Computed values

Pt8Cr [No. 139] | r2SCAN | elastic constant (C11): 358 GPa | elastic constant (C12): 197 GPa | elastic constant (C13): 220 GPa | elastic constant (C33): 333 GPa | elastic constant (C44): 87.1 GPa | elastic constant (C66): 61.3 GPa
Pt3PdBa2Ge4 [No. 115] | r2SCAN (remark: metallic, and in good metals electrons carry most of the heat) | bulk over shear modulus: 2.86 | longitudinal sound speed: 3.68 km/s | transverse sound speed: 1.80 km/s | mean sound speed: 2.02 km/s | Debye temperature: 218 K | minimum lattice thermal conductivity: 0.53 W/(m K)